Simulation summary

Crystal	System	Theory	Remark	Result
bare W(110)	ordered monolayer of the phosphonic acid C6H6F9O3P (R-PO(OH)2 → RPO3H* + ½ H2, R = 1H,1H,2H,2H-perfluorohexyl), 3.54 molecules per nm², 1 per cell	optB88-vdW on rev-vdW-DF2 geometries	this kind of calculation missed its lab check; such changes were mostly too negative; noisy by about 0.05 eV	change in work function on coating -0.97 eV
gas-phase electron-impact dissociative ionization NbO2(OH) + e⁻ → OH⁺ + NbO2 + 2e⁻	-	B2GP-PLYP-D3(BJ)//ωB97X-D3(BJ)	not checked against measurements	thermochemical threshold energy at 0 K 17.80 eV
interstitial hydrogen in amorphous indium gallium zinc oxide (In:Ga:Zn = 3:2:1)	structure 2, 174 atoms per cell, EF = EC, μ = ½E(H2)	HSE06 (relaxed in HSE06)	a learned potential made the glass; not checked against measurements	formation energy at the most stable site (charge +1) -1.09 eV; formation energy at the most stable site (charge -1, counting only the hydride at -1) 0.63 eV
aluminum–ligand bond scission Al(N(CH3)2)Cl2* → AlCl2* + N(CH3)2* on Al/Rh-terminated RhAl(110)	-	harmonic transition-state theory on RPBE//rev-vdW-DF2	-	log10 of the forward rate constant in s⁻¹ (200 °C) 4.7; log10 of the forward rate constant in s⁻¹ (300 °C) 6.1; log10 of the forward rate constant in s⁻¹ (400 °C) 7.1; log10 of the backward rate constant in s⁻¹ (300 °C, per site at unit coverages) 8.5; log10 of the reaction probability per collision from the gas (300 °C) -3.9
sinoite (Si2ON2)	K interstitial defect (K_i)	r2SCAN	may be far off, from a poor partition	Bader charge of the K atom (defect charge +1) 0.79 e
amorphous mixed oxide of indium, gallium and zinc in the atomic proportions 5:1:6	Zn atom (bonded to 4 O; 3.78 Å from the defect) at an O vacancy (charge +2; the missing O was bonded to 1 In and 3 Zn; nearest metals Zn at 1.8 Å, Zn at 2.4 Å, Zn at 2.5 Å, Zn at 2.9 Å and In at 3.2 Å)	HSE06 on r2SCAN geometries	such values missed their lab check; a learned potential made the glass	quadrupole coupling C_Q of ⁶⁷Zn 24.4 MHz
dehydrated amorphous SiO2 with strained, exposed Si sites and 1.4 free OH/nm²	C atom (bonded to 3 H and Al; C-Al 1.95 Å) of intact adsorbed AlMe2(OiPr), surface coverage 0.69 nm⁻²	HSE06 ΔSCF on r2SCAN+rVV10 geometries	its lab check passed, but had no case like this; one small patch, and a learned potential made the glass; the surface is metastable, as it has a lower form; at best metastable, as a reacted form is lower	core-level C 1s binding energy (from the vacuum level of the adsorbate-free surface, calibrated to one measured line) 289.62 eV
amorphous SiO2 with one OH group per six Si atoms (Si36O75H6 model)	reaction Si-O + HCl → Si-Cl + H-O of one molecule with one Si-O bond, product of attack on a representative 1.6 Å Si–O bond, attacked Si initially coordinated by 4 O, leaving O by 2 Si at 150° to that bond	r2SCAN+rVV10	the glass is a bond-switching model	Bader charge of the attacked Si 3.20 e; Bader charge of the leaving O -1.46 e; Bader charge of the molecule's Cl -0.74 e; Bader charge of the transferred H 0.66 e
amorphous InGaZnO4 (cooled at 270 K/ps)	In atom (bonded to 5 O; to 4 O without the defect; 2.50 Å from the defect) at an O vacancy holding two H (charge +2; as one H on metal and a hydroxyl; the missing O was bonded to 2 In and 2 Ga; nearest metals Ga at 1.8 Å, In at 2.0 Å, Ga at 2.4 Å, In at 2.6 Å and In at 3.7 Å)	HSE06 on r2SCAN geometries	such values missed their lab check, which had only other elements; a learned potential made the glass	quadrupole coupling C_Q of ¹¹⁵In -310 MHz
amorphous mixed oxide of indium, gallium and zinc in the atomic proportions 1:1:4	In atom (bonded to 5 O at 2.05 to 2.23 Å), sample 3, generated by quenching, no defect introduced	r2SCAN with semicore states	such values missed their lab check, which had only other elements; a learned potential made the glass; the sign means little, as η is near 1	quadrupole coupling C_Q of ¹¹⁵In 278 MHz
Y-substituted wurtzite Al0.67Sc0.33N (16.7% cation-site substitution)	(0001) film, equibiaxial strain +1%, one SQS realization (Al24Sc16Y8N48), single polarization domain	r2SCAN+rVV10	this method missed its lab check	piezoelectric constant d33,f of a clamped film (along its normal) 20.75 pm/V
gas-phase reaction SiH3Me → SiH2 + CH4	-	ωB97M(2)//PBE0-D3(BJ)	-	reaction enthalpy at 298 K 222.6 kJ/mol